{"compound": "Ga4Co3", "space_group": "R-3m", "system": "(0001) face, 12.8 Å film", "method": "v2-sregTM", "electronic density of states near the Fermi level (within about 0.2 eV) [states/eV per atom]": 0.672}
{"compound": "SnGe2Si13", "space_group": "P-42m", "method": "DFT-PBEsol", "calculated largest energy gap near the Fermi level [eV]": 0.215, "calculated energy gap between occupied and unoccupied states [eV]": 0.215}
{"compound": "La3Co2Sn7", "space_group": "P2/m", "system": "Zn substituting for Co, 1 in 4", "method": "SevenNet-l3i5 (machine-learned potential)", "substitution energy [eV]": 0.6}
{"compound": "Fe3Si", "space_group": "Fm-3m", "system": "V substituting for Si, 1 in 8", "method": "r²SCAN+rVV10", "remark": "doubtful", "electronic density of states near the Fermi level (within about 0.4 eV) [states/eV per atom]": 0.732, "spin polarization near EF [%]": -39.20, "net spin magnetic moment per cell [Bohr magnetons]": 51.06, "largest local spin magnetic moment μ_spin [Bohr magnetons]": 2.724}